First-principles data

formula; space group; case; method; remark; substitutional energy [eV]
AgCd2GaSe4; I-42m, #121; germanium at the gallium position (Ge(Ga)), on 1 of 5 sublattice sites; PET-OMat-S+D3(BJ) (machine-learned potential); -; 1.35
TiRuGe; Pnma, #62; silicon at the germanium position (Si(Ge)), on 1 of 8 sublattice sites; r2SCAN meta-GGA; -; -0.74
HgSnBi2; Fm-3m, #225; gallium at the tin position (Ga(Sn)), on 1 of 8 sublattice sites; r2SCAN+SOC; doubtful; -0.07
chalcopyrite ZnSiP2; I-42d; Se substituting for Si, 1 in 8; DFT (PBEsol); -; 2.74
Ag7Al; P4/mmm, #123; germanium at the aluminum position (Ge(Al)), on 1 of 4 sublattice sites; r2SCAN meta-GGA; doubtful; 0.70
NbIr7; Fm-3m, #225; silver at the iridium position (Ag(Ir)) (next to 12 Ir), on 1 of 28 sublattice sites; DFT (PBEsol); doubtful; 1.11
SrCa7; Fm-3m, #225; lanthanum at the strontium position (La(Sr)), on 1 of 4 sublattice sites; r2SCAN meta-GGA; -; 0.31
Y2Pd3ZnSi4; P-4m2; Cu substituting for Pd (5-fold site), 1 in 12; rev-vdW-DF2; doubtful: it includes the strain energy of another functional's geometry; 0.94
MgNiSi; P4/nmm, #129; copper at the nickel position (Cu(Ni)), on 1 of 8 sublattice sites; DFT-LDA; doubtful: it includes the strain energy of another functional's geometry; 0.81
Au9Ga2Bi; P6/mmm, #191; zinc at the gallium position (Zn(Ga)), on 1 of 6 sublattice sites; HSE06 hybrid DFT; doubtful: it relaxed to a cell whose proportions differ from the given one's by over 8%; -0.12
Cr2NbMoN4; P3m1; C substituting for N (next to 3 Cr and 3 Nb), 1 in 16; HSE06 hybrid DFT; doubtful: it includes the strain energy of another functional's geometry; 0.99
Pb5S2Te3; C2/m, #12; bismuth at the tellurium position (Bi(Te)) (site 1 of 2), on 1 of 9 sublattice sites; rev-vdW-DF2; -; 1.73
Ga3Se2S; P3m1, #156; phosphorus at the sulfur position (P(S)) (site 2 of 2), on 1 of 6 sublattice sites; SevenNet-0+D3(BJ) (machine-learned potential); -; 1.27
Al2PBi; I-42d, #122; silicon at the phosphorus position (Si(P)), on 1 of 8 sublattice sites; DFT (PBEsol); -; 1.85
NbSnPtS6; P3m1, #156; chromium at the platinum position (Cr(Pt)), on 1 of 4 sublattice sites; HSE06 hybrid DFT; doubtful: it includes the strain energy of another functional's geometry; -0.38
Zn7Se2Te5; Cm; Cl substituting for Te (site 5 of 5), 1 in 15; DFT (PBEsol); -; 0.67
β-InSe; -; tellurium at the indium position (Te(In)), on 1 of 16 sublattice sites; r2SCAN+D3(BJ); -; 2.57
PdZn7; Fm-3m; Mg substituting for Zn (next to 12 Zn), 1 in 28; AM05; doubtful: it includes the strain energy of another functional's geometry; 0.11
BaScAgS2Se; Cmcm, #63; cobalt at the silver position (Co(Ag)), on 1 of 6 sublattice sites; vdW-DF2; doubtful: it includes the strain energy of another functional's geometry; 0.02
Sr6SeTe5; C2/m, #12; iodine at the tellurium position (I(Te)) (site 1 of 3), on 1 of 15 sublattice sites; MACE-MPA-0+D3(BJ) (machine-learned potential); -; 0.08
Sr2Rh4AgSb3; P-4m2, #115; palladium at the rhodium position (Pd(Rh)) (site 1 of 3), on 1 of 16 sublattice sites; PET-MAD-S 1.6 (machine-learned potential); -; -0.09
hexagonal-diamond Ge; P63/mmc; Bi substituting for Ge, 1 in 48; MS-B86bl; doubtful: it includes the strain energy of another functional's geometry; 1.13
MgLaPt4Al2; R-3m, #166; silicon at the aluminum position (Si(Al)), on 1 of 8 sublattice sites; r2SCAN meta-GGA; -; 0.72
Hf2AlGe4; P-4m2, #115; niobium at the hafnium position (Nb(Hf)), on 1 of 8 sublattice sites; MACE-MPA-0 (machine-learned potential); -; 0.52